amorphous InGaZnO4 (cooled at 3 K/ps), Zn atom (neighbours O at 1.93, 1.95 and 2.10 Å; H at 1.60 Å; nearest metal Ga at 2.78 Å; 1.6 Å from the defect) at interstitial H (charge -1; as H on metal; nearest metals Zn at 1.6 Å, Ga at 2.0 Å, Zn at 2.2 Å, Zn at 2.8 Å and Ga at 2.9 Å); HSE06 ΔSCF on r2SCAN geometries (remark: not checked against measurements; a learned potential made the glass; usually not the lowest form at this charge; without the cell's charged background, about 0.2 eV higher per unit of positive charge); Zn 2p XPS binding energy shift vs. the mean over Zn atoms in the defect-free film 0.19 eV